When AgMnSc2 (P4/mmm, #123) is calculated with SevenNet-0 (machine-learned potential), the average volume per atom is 18.9 Å³/atom.